When intermetallic Mg$_{2}$La$_{8}$In (space group C2/m, No. 12) is calculated with PET-OMat-S (machine-learned potential) (remark: without LO-TO splitting), the highest zone-center phonon is 197 cm⁻¹.

When a RbKSc$_{2}$As$_{2}$O(1 0 0) slab (space group I4mm, No. 107) (thickness t = 8.7 Å) is calculated with HSE06, the ionization energy is 2.12 eV.

We ran r2SCAN on Ga substituting for Al in ZrCuAl2 (space group P4/mmm) (1 in 16) and found that its density of states within about 0.4 eV of the Fermi level is 0.377 states/eV per atom.

We ran PBEsol on MgNiO3 (space group R-3) and found that its shear modulus (Hill average) is 89.98 GPa, its Young's modulus (Hill average) is 231.4 GPa, its elastic constant C11 is 317.8 GPa, its elastic constant C12 is 138.3 GPa, its elastic constant C13 is 115.9 GPa and its elastic constant C33 is 259.0 GPa.

We ran HSE06 on germanium incorporated on the iron sublattice in intermetallic FePt$_{2}$Ni (space group P4/mmm, No. 123) (1 in every 8 substituted) (remark: doubtful: the cell isn't fully relaxed) and found that its substitution energy is 0.04 eV.

When an intermetallic Hf$_{5}$Pd$_{3}$(1 1 0) slab (space group P4/mmm, No. 123) (thickness t = 4.6 Å) is calculated with PBEsol, the density of states within about 0.2 eV of the Fermi level is 1.071 states/eV per atom.

We ran EV93 on a neutral sulfur vacancy (site 3 of 7) in ordered Hf$_{0.75}$Zr$_{0.25}$S$_{1.75}$Se$_{0.25}$ (space group P3m1, No. 156) (36-atom supercell) (remark: doubtful: the moment doesn't fit the electron count, so bands are partly filled on this k-mesh) and found that its net spin moment of the cell is 1.889 μB and its largest spin moment on one atom is 0.389 μB.

We ran r2SCAN on a neutral Al interstitial in AgAl7 (space group R-3m) (32-atom cell) and found that its density of states within about 0.4 eV of the Fermi level is 0.319 states/eV per atom.